DFT results

According to PW6B95-D3(BJ)//ωB97X-D3(BJ), the association complex formed by SiH3N(CH3)2 and SnCl4 in the gas phase before they exchange ligands to yield SiH2ClN(CH3)2 and SnHCl3 (singlet spin state) (remark: not checked against measurements) has a ΔH(298 K) relative to separated reactants of -45.3 kJ mol⁻¹.

According to rev-vdW-DF2, atomic N adsorbed on Ru(0001) precovered with 2.5 acac per nm² (1.59 nm² cell, acac: acetylacetonate) (remark: this method missed its lab check on clean surfaces; the clean surface's cell may differ in width) has a ΔE_ads relative to the clean surface (positive = weaker adsorption) of 0.16 eV.

According to harmonic transition-state theory on r2SCAN+rVV10//rev-vdW-DF2, the reaction CH3OH* → CH3O* + H* on Rh(111) precovered with 2.5 Me-amd per nm² (1.57 nm² cell, Me-amd: N,N'-dimethylacetamidinate) (remark: the same calculation in rev-vdW-DF2 missed its lab check on clean surfaces' barriers; any barrier to entering the layer is left out; the slab's lower magnetic state isn't used) has a log10 of the reactive sticking coefficient at 300 °C, neglecting site blocking by the layer of -1.6.

At the ωB97X-D3(BJ) level, the reactant complex of the gas-phase oxidative addition RhCl3 + CH3CH2I → Rh(C2H5)Cl3I (singlet) shows an interatomic distance R(C-I) for the bond cleaved during the reaction of 2.14 angstrom, a Mayer bond order of the reaction's scissile C–I bond of 0.98, a distance between the Rh and C atoms that become bonded in the reaction of 3.67 angstrom, a Mayer bond index of the Rh-C bond that the reaction creates of 0.00, a distance between the Rh and I atoms that become bonded in the reaction of 2.66 angstrom and a Mayer bond index of the Rh-I bond that the reaction creates of 0.60.

At the r2SCAN ΔSCF on r2SCAN+rVV10 geometries level, a Cl atom (bonded to Si, and to Hf of the surface) of intact adsorbed SiMe3Cl on clean m-HfO2(001) (surface coverage 0.95 nm⁻²) (remark: not checked against measurements; the surface is metastable, as it has a lower form; at best metastable, as a reacted form is lower; a bond of the surface opens) shows a Cl 2p3/2 XPS chemical shift from Cl bound to Si in gas-phase chlorotrimethylsilane (TMSCl) of 1.01 eV, an initial-state part of the Cl 2p3/2 shift (relative to Cl bonded to Si in gaseous SiMe3Cl) of 2.47 eV and a final-state (screening) part of the Cl 2p3/2 shift (relative to Cl bonded to Si in gaseous SiMe3Cl) of -1.46 eV.

At the r2SCAN on r2SCAN+rVV10 geometries level, a free-standing ZrO2 slab (parent phase: monoclinic P21/c, orientation: (001), cation layers: 6) (2×1 cell, bare, 2 Lu and 1 V_O per 54 Å² cell with Lu substituted for Zr, dopants in the outermost cation layer) (remark: the same calculation in r2SCAN+rVV10 missed its lab check; the doped film is only metastable with the dopants in the middle) shows an E(Lu at site) − E(Lu at mid-film), negative if favorable of -0.384 eV per Lu.

At the DFT (r2SCAN) level, a Ga atom (bonded to 4 O and 1 H; to 4 O without the defect; 1.97 Å from the defect) at an O vacancy holding one H (charge -1; as H on metal; the missing O was bonded to 3 Ga; nearest metals Ga at 2.0 Å, Ga at 2.0 Å, Ga at 2.6 Å, Ga at 2.7 Å and Ga at 3.0 Å) in Ga2O3 in the amorphous state (remark: such values missed their lab check; a learned potential made the glass; metals trap two of the electrons) shows a C_Q(⁷¹Ga) of 31.1 MHz and a ηQ of 0.74.

According to ωB97M-V//ωB97X-D3(BJ), the gas-phase abstraction Cu(hfac)(vtms) + H → Cu(Si(CH2)(CH3)2(CHCH2))(hfac) + H2 (hfac: hexafluoroacetylacetonate, vtms: vinyltrimethylsilane, SiC5H12) (remark: this method missed its lab check on transition metals' reaction enthalpies) has a H(products) − H(reactants) at 298 K of -7.1 kJ mol⁻¹, a Gibbs free energy of reaction at 100 °C and 1 bar of -15.6 kJ mol⁻¹, a Gibbs free energy of reaction at 200 °C and 1 bar of -18.1 kJ mol⁻¹, a Gibbs free energy of reaction at 300 °C and 1 bar of -20.6 kJ mol⁻¹ and a Gibbs free energy of reaction at 400 °C and 1 bar of -23.1 kJ mol⁻¹.